formula & space group & method & result \\
\hline
YNiAl4 & Cmcm & r²SCAN & interband ε2 (3 eV) 18; interband ε2 (5 eV) 8.1 \\
monoclinic Ba3 Ga2 Si4 & C2/m & r²SCAN & interband ε2 (3 eV) 12; interband ε2 (5 eV) 7.8 \\
tetragonal Al1 Cu2 In1 Pd2 Ti2 & P$\bar{4}$m2 & r²SCAN & interband ε2 (0.5 eV) 20; interband ε2 (0.75 eV) 31; interband ε2 (1 eV) 44; interband ε2 (1.25 eV) 31; interband ε2 (1.5 eV) 21; interband ε2 (2 eV) 14 \\
SrAlGe3 & I4mm & r²SCAN & interband ε2 (3 eV) 22; interband ε2 (5 eV) 6.1 \\